{"compound": "Zn4Zr5Mg", "space_group": "P4/mmm", "method": "r²SCAN", "reflectivity (450 nm) [%]": 55, "reflectivity (550 nm) [%]": 59, "reflectivity (633 nm) [%]": 58, "reflectivity (650 nm) [%]": 57}
{"compound": "Na3Gd(PO4)2", "space_group": "P-1", "method": "r²SCAN", "Bader volume averaged over Na sites [Å^3]": 8.4, "Bader volume averaged over Gd sites [Å^3]": 14.1, "Bader volume averaged over P sites [Å^3]": 2.8, "Bader volume averaged over O sites [Å^3]": 15.5}
{"compound": "Y4Cu3In", "space_group": "Pmm2", "method": "r²SCAN", "remark": "metallic, and in good metals electrons carry most of the heat", "Pugh's ratio B/G": 3.51, "P-wave velocity VP [km s⁻¹]": 3.97, "S-wave velocity VS [km s⁻¹]": 1.81, "Debye-averaged speed of sound [km s⁻¹]": 2.04, "Debye temperature θD [K]": 213, "lower limit of lattice thermal conductivity [W m⁻¹ K⁻¹]": 0.52}
{"compound": "Pd9NbMg2", "space_group": "P4/mmm", "method": "r²SCAN", "real part of the dielectric function at 633 nm": -6.3, "dielectric loss factor ε″ at 633 nm wavelength": 35}
{"compound": "Rh4Ge3As", "space_group": "Pm", "method": "r²SCAN", "imaginary part of the dielectric constant due to interband transitions at 3 eV": 16, "imaginary part of the dielectric constant due to interband transitions at 5 eV": 13}
{"compound": "In2S3", "space_group": "R-3", "method": "r²SCAN", "main component Vzz of the EFG tensor at S [×10²¹ V/m²]": -5.85, "EFG asymmetry parameter η at the S site": 0.59, "absolute value of the nuclear quadrupole coupling constant of sulfur [MHz]": 9.82, "highest zero-field quadrupole resonance frequency of the S nuclei [MHz]": 5.19}
{"compound": "PtCu2Er2Ba3O10", "space_group": "C2/m", "method": "r2SCAN+U", "abs(ms) on Cu (SOC, no 4f moments) [μ_B]": 0.67}
{"compound": "Cs5S2F", "space_group": "C2/c", "method": "r2SCAN+rVV10", "elastic constant C11 [GPa]": 30.6, "elastic constant C12 [GPa]": 15.2, "elastic constant C13 [GPa]": 10.0, "elastic constant C22 [GPa]": 33.1, "elastic constant C23 [GPa]": 19.3, "elastic constant C33 [GPa]": 18.5}
{"compound": "HfGa", "space_group": "Cmcm", "method": "r²SCAN", "⟨q_Bader⟩(Hf) [e]": 1.37, "⟨q_Bader⟩(Ga) [e]": -1.37}
{"compound": "Pb3Sr2O8", "space_group": "C2/m", "method": "r2SCAN shifted to the HSE06 gap", "index of refraction at 589 nm approximately perpendicular to the bc-plane": 2.10, "n at 589 nm along the indicatrix axis 5° from the crystallographic c axis": 2.14, "b-axis refractive index at 589 nm": 2.15}
{"compound": "Pb5GeBr12", "space_group": "C2/m", "method": "r2SCAN+rVV10", "main component Vzz of the EFG tensor at Ge [×10²¹ V/m²]": 0.78, "EFG asymmetry parameter η at the Ge site": 0.04, "absolute value of the nuclear quadrupole coupling constant of germanium [MHz]": 3.72, "highest zero-field quadrupole resonance frequency of the Ge nuclei [MHz]": 0.620}
{"compound": "In2Ag4Sr3", "space_group": "C2/m", "method": "r²SCAN", "elastic constant C46 [GPa]": -3.6}
{"compound": "HfCdRbF7", "space_group": "Cmcm", "method": "r²SCAN", "effective mass of electrons along the crystallographic c axis [m_e]": 0.58, "effective electron mass in the a direction [m_e]": 0.59, "effective mass of electrons along the crystallographic b axis [m_e]": 0.62}
{"compound": "SbPS4", "space_group": "C222_1", "method": "r2SCAN+rVV10 shifted to the HSE06 gap", "direct-transition absorption onset at α = 1 × 10⁴ cm⁻¹ [eV]": 2.80, "theoretical E_onset − Eg [eV]": 0.18, "direct-transition absorption onset at α = 10 × 10⁴ cm⁻¹ [eV]": 3.17, "absorption coefficient at 589 nm from direct transitions [per μm]": 0.00, "η_max of an ideal 0.5 μm thick solar cell (direct transitions only) [%]": 6.5}
{"compound": "CuRbPS4", "space_group": "I4/mcm", "method": "r2SCAN+rVV10", "absolute value of the nuclear quadrupole coupling constant of sulfur [MHz]": 27.9, "highest zero-field quadrupole resonance frequency of the S nuclei [MHz]": 14.7}
{"compound": "UPaO4", "space_group": "I4_1/amd", "method": "HSE06", "maximum absolute local magnetic moment on U (atomic-sphere integration) [μ_B]": 1.87, "maximum absolute local magnetic moment on Pa (atomic-sphere integration) [μ_B]": 0.66}